crystal & space group & system & functional & remark & zero phonon line (electron capture at charge -1) [eV] & relaxation energy (electron capture at charge -1) [eV] & mean phonon energy (electron capture at charge -1) [meV] & lower bound on the Huang Rhys factor (electron capture at charge -1) & classical barrier to nonradiative capture (electron capture at charge -1) [eV] & emission peak if radiative (electron capture at charge -1) [eV] \\
\hline
RbYO$_{2}$ & #166 & rubidium-on-yttrium antisite & r²SCAN with HSE06 band edges & further charges may be stable & 3.45 & 1.00 & 38 & 26.2 & 1.49 & 2.45 \\